Br4Cl2MnTl2 in I4/mmm, no. 139 by SevenNet-0 (machine-learned potential) -> volume 30.6 Å³ per atom
InMnVF6 in P312 by PET-OMat-S (machine-learned potential) -> volume 17.7 Å³ per atom
Hf2FePtSb2 in I-42d by r²SCAN+rVV10 -> volume 19.7 Å³ per atom
Co2Ni5Pd2 in C2/m, no. 12 by r²SCAN -> volume 11.7 Å³ per atom